Simulation summary

1. hexagonal ReN (rhenium mononitride) (P-6m2, no. 187): r2SCAN formation energy from the elements 0.60 eV per atom
2. hexagonal Fe5Ga3C (P6_3/mcm, no. 193): r2SCAN formation energy from the elements 0.07 eV per atom
3. orthorhombic Ga3SbO6F2 (Cmmm, no. 65): optB86b-vdW formation energy from the elements -2.00 eV per atom
4. trigonal Co3Ni4Ga5 (P3m1, no. 156): r2SCAN formation energy from the elements -0.23 eV per atom